{"compound": "Cl loss from MoO₂Cl₂* to form MoO₂Cl* and Cl* on the Si-terminated (112) facet of tetragonal-phase MoSi₂ already carrying 16.9 Si adatoms per nm²", "system": "in-plane cell area 1.24 nm²", "method": "harmonic transition-state theory on r²SCAN+rVV10//rev-vdW-DF2", "remark": "the same calculation in rev-vdW-DF2 missed its lab check on clean surfaces' barriers; the surface itself rearranges; the layer rearranges into a lower form than its reference; the layer has a lower arrangement that the search missed; counts from the reactant's rearranged layer; may be too fast, as any rise to the separated fragments isn't counted", "log10(kf/s⁻¹) at 200 °C": 9.4, "log10(kf/s⁻¹) at 300 °C": 9.9, "log10(kf/s⁻¹) at 400 °C": 10.3}
{"compound": "reaction Co(tmeda)Cl* → CoCl* + tmeda* on Co/Si-terminated CoSi(100) precovered with 15.4 Si per nm²", "system": "1.56 nm² cell, tmeda: tetramethylethylenediamine", "method": "harmonic transition-state theory on RPBE//rev-vdW-DF2", "remark": "the surface itself rearranges; an adsorbed state may be short-lived; the saddle has no imaginary mode on a rigid slab; the layer is metastable; a lower path, on which other bonds change too, may exist; DFT didn't follow the whole path; the saddle is mainly another motion than the bond's breaking", "log10(kf/s⁻¹) at 200 °C": 8.6, "log10(kf/s⁻¹) at 300 °C": 9.6, "log10(kf/s⁻¹) at 400 °C": 10.4}
{"compound": "the reaction MoO2(NH)Cl2* + H* → MoO2(NH)Cl* + HCl* on Mo/N-terminated β-Mo2N(001)", "method": "harmonic transition-state theory on r²SCAN+rVV10//rev-vdW-DF2", "remark": "the same calculation in rev-vdW-DF2 missed its lab check on barriers; only an estimate, as no saddle converged", "lg(kf/s⁻¹) at 200 °C, site-normalised, unit coverages": -8.6, "lg(kf/s⁻¹) at 300 °C, site-normalised, unit coverages": -4.7, "lg(kf/s⁻¹) at 400 °C, site-normalised, unit coverages": -2.0}
{"compound": "dissociation of Al(acac)I2* into Al(acac)I* and I* on Al/Ni-terminated NiAl(110)", "system": "acac: acetylacetonate", "method": "harmonic transition-state theory on rev-vdW-DF2", "remark": "this method missed its lab check on barriers", "log10(kf/s⁻¹) at 200 °C": 10.2, "log10(kf/s⁻¹) at 300 °C": 10.6, "log10(kf/s⁻¹) at 400 °C": 10.9, "300 °C reverse rate constant per site at unit coverages, log10(k/s⁻¹)": -0.2, "log₁₀ of the surface reaction probability per collision from the gas phase at 300 °C": -0.8}
{"compound": "elementary step CH₂CH₂OH* + * → CHCH₂OH* + H* on Ir(111)", "method": "harmonic transition-state theory on RPBE//rev-vdW-DF2", "log10(kf/s⁻¹) at 200 °C": 8.3, "log10(kf/s⁻¹) at 300 °C": 9.2, "log10(kf/s⁻¹) at 400 °C": 9.7, "300 °C reverse rate constant per site at unit coverages, log10(k/s⁻¹)": 7.7}
{"compound": "reaction Rh(acac)3* → Rh(CH3C(O)CHC(CH2)O)(acac)2* + H* on Rh(111) precovered with 5.1 H per nm²", "system": "1.57 nm² cell, acac: acetylacetonate", "method": "harmonic transition-state theory on RPBE//rev-vdW-DF2", "remark": "may be too fast, as any rise to the separated fragments isn't counted; the reactant is unbound in this method, so this means little", "log10(kf/s⁻¹) at 200 °C": 8.1, "log10(kf/s⁻¹) at 300 °C": 8.9, "log10(kf/s⁻¹) at 400 °C": 9.4}
{"compound": "the reaction NHNH* → NHN* + H* on Ru(10-15)", "method": "harmonic transition-state theory on rev-vdW-DF2", "remark": "this method missed its lab check on barriers", "log10(kf/s⁻¹) at 200 °C": 4.9, "log10(kf/s⁻¹) at 300 °C": 6.4, "log10(kf/s⁻¹) at 400 °C": 7.5, "300 °C reverse rate constant per site at unit coverages, log10(k/s⁻¹)": 0.6, "log₁₀ of the surface reaction probability per collision from the gas phase at 300 °C": 0.0}
{"compound": "surface reaction N(CH₃)₂(ads) + H₂O(ads) → HN(CH₃)₂(ads) + OH(ads) on Mo(321)", "method": "harmonic transition-state theory on r²SCAN+rVV10//rev-vdW-DF2", "remark": "the same calculation in rev-vdW-DF2 missed its lab check on barriers", "lg(kf/s⁻¹) at 200 °C, site-normalised, unit coverages": 7.2, "lg(kf/s⁻¹) at 300 °C, site-normalised, unit coverages": 8.1, "lg(kf/s⁻¹) at 400 °C, site-normalised, unit coverages": 8.6, "300 °C reverse rate constant per site at unit coverages, log10(k/s⁻¹)": 3.9}
{"compound": "*CHCHCHCC → *CHCHCH + *C2 on the Al-terminated (100) facet of RuAl", "method": "harmonic transition-state theory on optB88-vdW//rev-vdW-DF2", "remark": "the same calculation in rev-vdW-DF2 missed its lab check on barriers; the barrier may be too low, as DFT didn't follow the whole path", "log10(kf/s⁻¹) at 200 °C": 2.5, "log10(kf/s⁻¹) at 300 °C": 4.5, "log10(kf/s⁻¹) at 400 °C": 5.8, "300 °C reverse rate constant per site at unit coverages, log10(k/s⁻¹)": 5.1}
{"compound": "CH₂CHCH₂* dissociation to CH₂CHCH* + H* on Ni-terminated δ-Ni₂Si(100) (cell axes ordered b < a < c)", "method": "harmonic transition-state theory on optB88-vdW//rev-vdW-DF2", "remark": "the same calculation in rev-vdW-DF2 missed its lab check on barriers", "log10(kf/s⁻¹) at 200 °C": 3.8, "log10(kf/s⁻¹) at 300 °C": 5.3, "log10(kf/s⁻¹) at 400 °C": 6.5, "300 °C reverse rate constant per site at unit coverages, log10(k/s⁻¹)": 11.0}
{"compound": "splitting of chemisorbed SiBr₃Cl into adsorbed SiBr₂Cl and a bromine adatom on Si-terminated Mo₃Si(110)", "method": "harmonic transition-state theory on r²SCAN+rVV10//rev-vdW-DF2", "remark": "the same calculation in rev-vdW-DF2 missed its lab check on barriers; DFT didn't follow the whole path", "log10(kf/s⁻¹) at 200 °C": 10.5, "log10(kf/s⁻¹) at 300 °C": 10.9, "log10(kf/s⁻¹) at 400 °C": 11.1, "300 °C reverse rate constant per site at unit coverages, log10(k/s⁻¹)": -2.1, "log₁₀ of the surface reaction probability per collision from the gas phase at 300 °C": -0.8}
{"compound": "reaction WCp2* + O* → W(cyclo[CCHCHCHCH])(Cp)* + OH* on W(110)", "method": "harmonic transition-state theory on RPBE//rev-vdW-DF2", "lg(kf/s⁻¹) at 200 °C, site-normalised, unit coverages": -5.4, "lg(kf/s⁻¹) at 300 °C, site-normalised, unit coverages": -2.3, "lg(kf/s⁻¹) at 400 °C, site-normalised, unit coverages": -0.1, "300 °C reverse rate constant per site at unit coverages, log10(k/s⁻¹)": 1.6}
{"compound": "TiF₄* + AlCl₂* ⟶ AlCl₂F* + TiF₃* step at the Al-terminated γ-TiAl (110) slab", "method": "harmonic transition-state theory on rev-vdW-DF2", "remark": "this method missed its lab check on barriers", "lg(kf/s⁻¹) at 200 °C, site-normalised, unit coverages": 7.0, "lg(kf/s⁻¹) at 300 °C, site-normalised, unit coverages": 8.0, "lg(kf/s⁻¹) at 400 °C, site-normalised, unit coverages": 8.7, "300 °C reverse rate constant per site at unit coverages, log10(k/s⁻¹)": 12.0}
{"compound": "the reaction Al(dmap)* → Al* + dmap* on Al-terminated θ-CuAl2(001)", "system": "dmap: 1-dimethylamino-2-propoxide", "method": "harmonic transition-state theory on RPBE//rev-vdW-DF2", "remark": "DFT didn't follow the whole path", "log10(kf/s⁻¹) at 200 °C": 0.8, "log10(kf/s⁻¹) at 300 °C": 2.9, "log10(kf/s⁻¹) at 400 °C": 4.3, "300 °C reverse rate constant per site at unit coverages, log10(k/s⁻¹)": 2.9}
{"compound": "reaction AlH₃I* + TiI₃* → TiHI₃* + AlH₂I* on the Al-terminated Al₃Ti(110) surface", "method": "harmonic transition-state theory on r²SCAN+rVV10//rev-vdW-DF2", "remark": "the same calculation in rev-vdW-DF2 missed its lab check on barriers; may include the slab's own magnetism", "lg(kf/s⁻¹) at 200 °C, site-normalised, unit coverages": 10.0, "lg(kf/s⁻¹) at 300 °C, site-normalised, unit coverages": 10.5, "lg(kf/s⁻¹) at 400 °C, site-normalised, unit coverages": 10.8, "300 °C reverse rate constant per site at unit coverages, log10(k/s⁻¹)": 8.7}
{"compound": "reaction NiCp2* → Ni(cyclo[CCHCHCHCH])(Cp)* + H* on Ni/Si-terminated NiSi(111) precovered with 1.3 (Cp) per nm²", "system": "in-plane cell area 1.54 nm²", "method": "harmonic transition-state theory on optB88-vdW//rev-vdW-DF2", "remark": "the same calculation in rev-vdW-DF2 missed its lab check on clean surfaces' barriers; may be too fast, as any rise to the separated fragments isn't counted", "log10(kf/s⁻¹) at 200 °C": 7.5, "log10(kf/s⁻¹) at 300 °C": 8.7, "log10(kf/s⁻¹) at 400 °C": 9.5}